Calculated properties

r2SCAN run on amorphous indium-zinc oxide (2:1 In:Zn), In atom (bonded to 5 O at 2.06 to 2.30 Å), quenched, defect-free, sample ID 8 (remark: such values missed their lab check, which had only other elements; a learned potential made the glass) finished: QCC C_Q for In-115 = -131 MHz, ηQ = 0.64
LAK on r²SCAN geometries run on amorphous indium-gallium oxide (2:1 In:Ga), In atom (bonded to 5 O and 1 H; to 6 O without the defect; 2.21 Å from the defect) at an O vacancy holding one H (charge +1; as H on metal; the missing O was bonded to 2 In and 2 Ga; nearest metals Ga at 1.8 Å, In at 2.2 Å, Ga at 2.3 Å, In at 2.4 Å and Ga at 3.4 Å) (remark: such values missed their lab check, which had only other elements; a learned potential made the glass; the structure isn't a minimum in HSE06) finished: QCC C_Q for In-115 = -185 MHz
HSE06 on r²SCAN geometries run on amorphous indium-zinc oxide (5:1 In:Zn), In atom (bonded to 5 O at 2.07 to 2.37 Å), quenched, defect-free, sample ID 4 (remark: such values missed their lab check, which had only other elements; a learned potential made the glass) finished: QCC C_Q for In-115 = -203 MHz